Relaxed structures from a DFT study of the etch step (*O)3Si(OH) + HF(g) + H2O(g) → (*O)3SiF + H2O(g) + H2O(g) (HF replacing OH, with H2O as the proton's relay) on amorphous SiO2 with 1.4 free OH per nm²

They can include metastable forms, forms that only their symmetry keeps from distorting, and reference structures, such as a clean host or a free molecule. Many lattices were held, and may come from another functional. Learned potentials proposed many of the starting structures, and made any amorphous part.

A slab (1 F, 11 H, 59 O and 29 Si atoms), relaxed in r2SCAN+rVV10 with the first 34 atoms held:
100
Lattice="12.0481 0 0 -0.1842 12.0409 0 0 0 25" pbc="T T F"
H 6.495 8.504 6
H 1.397 2.37 6.221
H 5.891 4.253 6.189
H 11.44 11.547 6.235
O 0.269 11.591 6.618
O 0.771 2.226 6.933
O 8.161 3.645 7.092
H 10.633 4.226 7.212
Si 6.606 3.958 7.436
Si 6.571 8.685 7.449
Si 0.771 0.764 7.654
O 7.192 10.182 7.744
H 2.94 4.14 7.884
Si 9.444 3.98 8.027
O 5.941 2.668 8.148
O 7.549 7.546 8.092
O 5.076 8.57 8.086
O 2.237 0.405 8.21
O 6.488 5.182 8.481
O 9.145 0.083 8.704
O 11.695 0.874 8.784
O 9.067 5.368 8.81
O 3.884 10.753 8.875
O 9.703 2.679 8.951
Si 7.654 6.183 8.968
Si 7.948 10.878 9.001
Si 3.326 0.06 9.347
Si 10.2 1.178 9.301
Si 4.285 9.267 9.312
O 8.806 9.659 9.647
O 2.968 8.441 9.835
O 6.863 11.426 10.101
O 5.329 9.28 10.562
O 2.308 11.819 10.685
Si 2.982 4.305 9.355
O 3.083 5.897 9.511
Si 5.339 2.506 9.633
O 4.485 1.141 9.652
O 4.331 3.695 10.009
O 1.744 3.676 10.222
O 7.37 6.411 10.543
O 6.591 2.642 10.647
Si 2.864 7.04 10.607
O 10.48 1.086 10.871
O 1.409 6.769 11.273
Si 9.116 9.512 11.281
O 9.168 3.251 11.54
O 4.106 7.12 11.66
O 10.537 10.137 11.744
Si 7.083 11.621 11.679
O 8.138 0.934 11.84
Si 7.738 2.509 11.75
Si 1.368 3.344 11.774
O 9.004 7.98 11.784
Si 10.456 2.307 11.921
O 11.806 3.178 11.905
Si 7.716 7 12.008
Si 5.048 8.425 11.955
O 7.967 10.339 12.089
Si 2.035 0.296 12.165
O 2.079 1.943 12.23
O 6.455 7.891 12.527
O 0.325 11.892 12.506
O 5.81 11.938 12.643
O 1.749 4.632 12.735
Si 1.214 6.221 12.798
O 4.319 9.409 12.997
Si 11.358 10.73 13.026
O 7.982 5.849 13.11
O 7.221 2.934 13.194
O 10.215 1.617 13.348
O 2.85 11.667 13.256
O 11.817 6.2 13.49
O 2.047 7.365 13.63
O 0.23 9.539 13.614
Si 3.625 10.451 14.021
O 10.271 11.333 14.144
Si 9.35 0.518 14.225
Si 6.27 0.08 14.278
O 7.711 11.732 14.315
Si 1.262 8.568 14.435
H 0.472 4.281 14.502
Si 8.27 5.658 14.721
Si 7.524 2.636 14.758
O 9.825 6.002 14.931
O 2.505 9.589 14.879
O 4.877 11.171 14.865
O 6.263 1.565 15.012
Si 11.445 6.295 15.198
O 8.841 1.748 15.274
O 7.83 4.146 15.285
O 0.229 4.685 15.35
O 0.279 7.729 15.434
H 7.379 7.564 15.493
O 7.299 6.614 15.597
H 11.707 4.027 15.939
H 10.061 2.828 16.254
O 10.763 3.288 16.756
F 11.247 6.142 16.831
H 10.334 4.01 17.235

A slab (1 F, 11 H, 59 O and 29 Si atoms), relaxed in r2SCAN+rVV10 with the first 34 atoms held:
100
Lattice="12.0481 0 0 -0.1842 12.0409 0 0 0 25" pbc="T T F"
H 6.495 8.504 6
H 1.397 2.37 6.221
H 5.891 4.253 6.189
H 11.44 11.547 6.235
O 0.269 11.591 6.618
O 0.771 2.226 6.933
O 8.161 3.645 7.092
H 10.633 4.226 7.212
Si 6.606 3.958 7.436
Si 6.571 8.685 7.449
Si 0.771 0.764 7.654
O 7.192 10.182 7.744
H 2.94 4.14 7.884
Si 9.444 3.98 8.027
O 5.941 2.668 8.148
O 7.549 7.546 8.092
O 5.076 8.57 8.086
O 2.237 0.405 8.21
O 6.488 5.182 8.481
O 9.145 0.083 8.704
O 11.695 0.874 8.784
O 9.067 5.368 8.81
O 3.884 10.753 8.875
O 9.703 2.679 8.951
Si 7.654 6.183 8.968
Si 7.948 10.878 9.001
Si 3.326 0.06 9.347
Si 10.2 1.178 9.301
Si 4.285 9.267 9.312
O 8.806 9.659 9.647
O 2.968 8.441 9.835
O 6.863 11.426 10.101
O 5.329 9.28 10.562
O 2.308 11.819 10.685
Si 2.986 4.292 9.356
O 3.074 5.885 9.524
O 4.487 1.139 9.648
Si 5.343 2.5 9.633
O 4.343 3.697 10.01
O 1.75 3.643 10.205
O 6.608 2.615 10.635
O 7.39 6.401 10.553
Si 2.867 7.041 10.605
O 10.449 1.07 10.871
O 1.41 6.8 11.281
Si 9.117 9.522 11.272
O 9.171 3.237 11.558
O 4.099 7.121 11.668
O 10.542 10.148 11.694
Si 7.068 11.615 11.686
Si 7.733 2.512 11.764
Si 1.379 3.316 11.764
O 9.017 7.991 11.785
O 8.118 0.931 11.909
Si 10.464 2.292 11.924
O 11.817 3.153 11.876
Si 7.736 7.009 12.011
Si 5.048 8.423 11.959
O 7.964 10.336 12.085
Si 2.029 0.289 12.166
O 2.1 1.929 12.219
O 6.457 7.875 12.526
O 0.302 11.909 12.46
O 5.784 11.911 12.639
O 1.787 4.624 12.678
Si 1.213 6.16 12.762
O 4.313 9.379 13.023
Si 11.338 10.752 12.985
O 8.068 5.897 13.145
O 7.19 3 13.178
O 2.828 11.619 13.237
O 10.25 1.586 13.346
O 11.738 6.091 13.343
O 0.223 9.545 13.533
O 1.928 7.293 13.705
Si 3.598 10.433 14.03
O 10.207 11.29 14.078
Si 9.312 0.499 14.192
Si 6.242 0.072 14.278
O 7.673 11.699 14.331
H 0.185 1.316 14.38
Si 1.194 8.587 14.413
Si 7.506 2.651 14.735
Si 8.235 5.688 14.764
Si 11.368 6.389 14.908
O 2.463 9.55 14.871
O 4.845 11.164 14.868
O 6.238 1.578 14.968
O 0.72 1.03 15.128
O 9.781 6.156 15.112
O 8.804 1.746 15.206
O 7.846 4.163 15.277
O 0.057 7.795 15.353
H 7.235 7.565 15.477
O 7.21 6.613 15.599
F 0.014 5.269 15.803
H 0.326 1.537 15.862
H 10.285 2.572 16.329
H 11.422 3.563 16.614
O 11.139 2.656 16.776

A slab (1 F, 11 H, 59 O and 29 Si atoms), relaxed in r2SCAN+rVV10 with the first 34 atoms held:
100
Lattice="12.0481 0 0 -0.1842 12.0409 0 0 0 25" pbc="T T F"
H 6.495 8.504 6
H 1.397 2.37 6.221
H 5.891 4.253 6.189
H 11.44 11.547 6.235
O 0.269 11.591 6.618
O 0.771 2.226 6.933
O 8.161 3.645 7.092
H 10.633 4.226 7.212
Si 6.606 3.958 7.436
Si 6.571 8.685 7.449
Si 0.771 0.764 7.654
O 7.192 10.182 7.744
H 2.94 4.14 7.884
Si 9.444 3.98 8.027
O 5.941 2.668 8.148
O 7.549 7.546 8.092
O 5.076 8.57 8.086
O 2.237 0.405 8.21
O 6.488 5.182 8.481
O 9.145 0.083 8.704
O 11.695 0.874 8.784
O 9.067 5.368 8.81
O 3.884 10.753 8.875
O 9.703 2.679 8.951
Si 7.654 6.183 8.968
Si 7.948 10.878 9.001
Si 3.326 0.06 9.347
Si 10.2 1.178 9.301
Si 4.285 9.267 9.312
O 8.806 9.659 9.647
O 2.968 8.441 9.835
O 6.863 11.426 10.101
O 5.329 9.28 10.562
O 2.308 11.819 10.685
Si 2.979 4.292 9.356
O 3.086 5.886 9.53
Si 5.342 2.504 9.636
O 4.488 1.138 9.65
O 4.332 3.693 10.009
O 1.74 3.648 10.202
O 6.592 2.651 10.649
O 7.39 6.403 10.552
Si 2.849 7.042 10.602
O 10.463 1.077 10.869
O 1.382 6.8 11.246
Si 9.105 9.53 11.28
O 9.169 3.249 11.539
O 4.075 7.127 11.692
O 10.519 10.172 11.729
Si 7.067 11.625 11.683
O 8.115 0.938 11.849
Si 7.735 2.517 11.76
Si 1.364 3.328 11.764
O 9.008 7.997 11.789
Si 10.454 2.298 11.924
O 11.806 3.161 11.876
Si 7.737 7.007 12.013
Si 5.047 8.434 11.954
O 7.94 10.331 12.085
Si 2.026 0.301 12.161
O 2.096 1.942 12.224
O 6.434 7.845 12.525
O 0.306 11.926 12.49
O 5.786 11.927 12.641
O 1.771 4.648 12.665
Si 1.166 6.179 12.737
O 4.314 9.394 13.013
Si 11.336 10.768 13.01
O 8.063 5.882 13.137
O 7.224 2.969 13.198
O 10.2 1.595 13.335
O 11.707 6.137 13.327
O 2.818 11.641 13.256
H 4.399 6.163 13.611
O 1.926 7.317 13.648
O 0.231 9.569 13.552
Si 3.603 10.441 14.028
O 10.259 11.33 14.147
Si 9.332 0.519 14.236
Si 6.258 0.079 14.278
O 7.692 11.712 14.306
Si 1.194 8.58 14.412
O 4.627 5.8 14.479
Si 8.288 5.668 14.742
Si 7.539 2.635 14.759
H 5.429 6.264 14.779
Si 11.419 6.329 14.95
O 2.473 9.55 14.865
O 4.85 11.172 14.865
O 6.253 1.573 14.991
O 9.804 6.132 15.131
O 8.818 1.731 15.261
O 7.858 4.161 15.282
H 3.465 5.781 15.441
O 7.219 6.698 15.436
O 0.082 7.788 15.353
O 0.057 5.17 15.826
H 1.007 5.278 16.011
F 2.728 5.756 16.086
H 7.289 6.854 16.381

A slab (1 F, 11 H, 59 O and 29 Si atoms), relaxed in r2SCAN+rVV10 with the first 34 atoms held:
100
Lattice="12.0481 0 0 -0.1842 12.0409 0 0 0 25" pbc="T T F"
H 6.495 8.504 6
H 1.397 2.37 6.221
H 5.891 4.253 6.189
H 11.44 11.547 6.235
O 0.269 11.591 6.618
O 0.771 2.226 6.933
O 8.161 3.645 7.092
H 10.633 4.226 7.212
Si 6.606 3.958 7.436
Si 6.571 8.685 7.449
Si 0.771 0.764 7.654
O 7.192 10.182 7.744
H 2.94 4.14 7.884
Si 9.444 3.98 8.027
O 5.941 2.668 8.148
O 7.549 7.546 8.092
O 5.076 8.57 8.086
O 2.237 0.405 8.21
O 6.488 5.182 8.481
O 9.145 0.083 8.704
O 11.695 0.874 8.784
O 9.067 5.368 8.81
O 3.884 10.753 8.875
O 9.703 2.679 8.951
Si 7.654 6.183 8.968
Si 7.948 10.878 9.001
Si 3.326 0.06 9.347
Si 10.2 1.178 9.301
Si 4.285 9.267 9.312
O 8.806 9.659 9.647
O 2.968 8.441 9.835
O 6.863 11.426 10.101
O 5.329 9.28 10.562
O 2.308 11.819 10.685
Si 2.986 4.295 9.353
O 3.084 5.887 9.513
Si 5.342 2.502 9.634
O 4.484 1.14 9.652
O 4.338 3.695 10.01
O 1.748 3.65 10.205
O 6.598 2.631 10.641
O 7.4 6.402 10.554
Si 2.87 7.039 10.597
O 10.462 1.075 10.871
O 1.403 6.79 11.249
Si 9.105 9.526 11.277
O 9.167 3.246 11.537
O 4.093 7.118 11.668
O 10.522 10.175 11.715
Si 7.068 11.621 11.684
Si 7.734 2.515 11.758
Si 1.368 3.326 11.759
O 9.021 7.995 11.787
O 8.12 0.936 11.873
Si 10.455 2.302 11.917
O 11.809 3.165 11.87
Si 7.742 7.008 12.019
Si 5.049 8.416 11.959
O 7.95 10.336 12.088
Si 2.028 0.297 12.16
O 2.094 1.94 12.229
O 6.456 7.869 12.518
O 0.306 11.927 12.489
O 5.786 11.928 12.64
O 1.767 4.632 12.683
Si 1.193 6.174 12.734
O 4.3 9.401 12.99
Si 11.327 10.775 12.997
O 8.082 5.889 13.145
O 7.206 2.981 13.184
O 10.222 1.611 13.34
O 11.721 6.131 13.316
O 2.812 11.643 13.263
O 0.216 9.57 13.548
O 1.923 7.313 13.663
Si 3.61 10.436 14.018
O 10.248 11.341 14.13
Si 9.319 0.533 14.215
Si 6.253 0.084 14.276
O 7.687 11.721 14.315
Si 1.196 8.593 14.394
Si 7.521 2.66 14.748
Si 8.256 5.71 14.772
Si 11.404 6.368 14.912
O 2.465 9.558 14.867
O 4.847 11.176 14.862
O 6.243 1.583 14.983
F 4.724 6.943 15.02
O 9.829 6.071 15.133
O 8.81 1.758 15.237
O 7.818 4.181 15.277
H 6.43 6.83 15.44
O 0.085 7.795 15.354
H 3.967 6.633 15.545
O 7.392 6.786 15.587
O 0.218 5.302 15.821
H 11.933 4.402 15.886
H 1.985 5.83 16.219
O 2.852 6.178 16.504
H 2.661 6.81 17.204

A slab (1 F, 11 H, 59 O and 29 Si atoms), relaxed in r2SCAN+rVV10 with the first 34 atoms held:
100
Lattice="12.0481 0 0 -0.1842 12.0409 0 0 0 25" pbc="T T F"
H 6.495 8.504 6
H 1.397 2.37 6.221
H 5.891 4.253 6.189
H 11.44 11.547 6.235
O 0.269 11.591 6.618
O 0.771 2.226 6.933
O 8.161 3.645 7.092
H 10.633 4.226 7.212
Si 6.606 3.958 7.436
Si 6.571 8.685 7.449
Si 0.771 0.764 7.654
O 7.192 10.182 7.744
H 2.94 4.14 7.884
Si 9.444 3.98 8.027
O 5.941 2.668 8.148
O 7.549 7.546 8.092
O 5.076 8.57 8.086
O 2.237 0.405 8.21
O 6.488 5.182 8.481
O 9.145 0.083 8.704
O 11.695 0.874 8.784
O 9.067 5.368 8.81
O 3.884 10.753 8.875
O 9.703 2.679 8.951
Si 7.654 6.183 8.968
Si 7.948 10.878 9.001
Si 3.326 0.06 9.347
Si 10.2 1.178 9.301
Si 4.285 9.267 9.312
O 8.806 9.659 9.647
O 2.968 8.441 9.835
O 6.863 11.426 10.101
O 5.329 9.28 10.562
O 2.308 11.819 10.685
Si 2.977 4.291 9.354
O 3.064 5.884 9.519
Si 5.34 2.506 9.634
O 4.485 1.142 9.653
O 4.333 3.697 10.008
O 1.742 3.637 10.204
O 6.596 2.647 10.641
O 7.399 6.401 10.556
Si 2.868 7.04 10.601
O 10.474 1.084 10.871
O 1.41 6.803 11.278
Si 9.11 9.523 11.279
O 9.171 3.251 11.543
Si 7.739 2.512 11.749
O 4.099 7.118 11.665
O 10.527 10.165 11.726
Si 7.076 11.622 11.681
O 8.127 0.935 11.838
Si 1.375 3.32 11.765
O 9.02 7.992 11.788
Si 10.459 2.304 11.924
O 11.815 3.165 11.893
Si 7.734 7.012 12.022
Si 5.05 8.42 11.954
O 7.957 10.337 12.088
Si 2.033 0.291 12.164
O 2.097 1.932 12.231
O 6.455 7.882 12.514
O 0.317 11.908 12.5
O 5.799 11.928 12.643
O 1.807 4.625 12.674
Si 1.227 6.162 12.758
O 4.301 9.389 13.001
Si 11.339 10.755 13.009
O 7.211 2.945 13.186
O 8.04 5.904 13.164
O 10.205 1.606 13.342
O 2.827 11.641 13.26
O 11.768 6.094 13.356
O 0.22 9.542 13.558
O 1.959 7.296 13.696
Si 3.614 10.435 14.022
O 10.268 11.333 14.146
Si 9.341 0.521 14.234
Si 6.263 0.075 14.278
O 7.703 11.728 14.31
Si 1.211 8.578 14.413
Si 7.527 2.639 14.748
Si 8.257 5.694 14.776
Si 11.412 6.344 14.941
O 2.473 9.558 14.869
O 4.859 11.167 14.862
O 6.255 1.567 14.997
O 9.827 6.086 15.087
O 8.828 1.746 15.272
O 7.849 4.152 15.263
O 0.112 7.768 15.374
O 7.294 6.72 15.558
O 0.024 5.184 15.897
H 0.872 5.381 16.303
H 7.395 6.632 16.517
H 9.763 3.038 16.644
H 10.867 4.107 16.819
O 10.126 3.672 17.28
H 9.126 4.775 17.617
F 8.526 5.526 17.8

A slab (1 F, 11 H, 59 O and 29 Si atoms), relaxed in r2SCAN+rVV10 with the first 34 atoms held:
100
Lattice="12.0481 0 0 -0.1842 12.0409 0 0 0 25" pbc="T T F"
H 6.495 8.504 6
H 1.397 2.37 6.221
H 5.891 4.253 6.189
H 11.44 11.547 6.235
O 0.269 11.591 6.618
O 0.771 2.226 6.933
O 8.161 3.645 7.092
H 10.633 4.226 7.212
Si 6.606 3.958 7.436
Si 6.571 8.685 7.449
Si 0.771 0.764 7.654
O 7.192 10.182 7.744
H 2.94 4.14 7.884
Si 9.444 3.98 8.027
O 5.941 2.668 8.148
O 7.549 7.546 8.092
O 5.076 8.57 8.086
O 2.237 0.405 8.21
O 6.488 5.182 8.481
O 9.145 0.083 8.704
O 11.695 0.874 8.784
O 9.067 5.368 8.81
O 3.884 10.753 8.875
O 9.703 2.679 8.951
Si 7.654 6.183 8.968
Si 7.948 10.878 9.001
Si 3.326 0.06 9.347
Si 10.2 1.178 9.301
Si 4.285 9.267 9.312
O 8.806 9.659 9.647
O 2.968 8.441 9.835
O 6.863 11.426 10.101
O 5.329 9.28 10.562
O 2.308 11.819 10.685
Si 2.977 4.291 9.354
O 3.064 5.884 9.519
Si 5.34 2.506 9.634
O 4.485 1.142 9.653
O 4.333 3.697 10.008
O 1.742 3.637 10.204
O 6.596 2.646 10.641
O 7.399 6.401 10.556
Si 2.867 7.04 10.601
O 10.474 1.083 10.871
O 1.41 6.802 11.277
Si 9.109 9.522 11.279
O 9.171 3.25 11.544
Si 7.738 2.51 11.749
O 4.098 7.117 11.665
O 10.526 10.164 11.726
Si 7.075 11.621 11.681
O 8.127 0.934 11.839
Si 1.375 3.319 11.765
O 9.019 7.991 11.788
Si 10.459 2.303 11.925
O 11.815 3.164 11.894
Si 7.733 7.012 12.022
Si 5.049 8.42 11.954
O 7.956 10.336 12.088
Si 2.032 0.291 12.164
O 2.097 1.931 12.231
O 6.454 7.882 12.514
O 0.316 11.907 12.499
O 5.798 11.927 12.643
O 1.805 4.625 12.674
Si 1.226 6.162 12.758
O 4.3 9.388 13.001
Si 11.339 10.754 13.009
O 7.21 2.942 13.186
O 8.037 5.904 13.165
O 10.204 1.604 13.343
O 2.826 11.641 13.261
O 11.766 6.095 13.354
O 0.22 9.541 13.559
O 1.959 7.295 13.695
Si 3.613 10.434 14.023
O 10.267 11.331 14.146
Si 9.34 0.519 14.234
Si 6.262 0.073 14.278
O 7.703 11.726 14.31
Si 1.21 8.577 14.412
Si 7.525 2.637 14.749
Si 8.256 5.692 14.776
Si 11.41 6.343 14.939
O 2.472 9.557 14.869
O 4.858 11.166 14.862
O 6.255 1.565 14.998
O 9.825 6.084 15.086
O 8.827 1.744 15.272
O 7.847 4.15 15.261
O 0.111 7.767 15.373
O 7.293 6.716 15.563
O 0.022 5.181 15.893
H 0.869 5.378 16.301
H 7.385 6.617 16.521
H 9.768 3.013 16.627
H 10.863 4.091 16.808
O 10.126 3.647 17.266
H 9.113 4.737 17.611
F 8.502 5.477 17.799
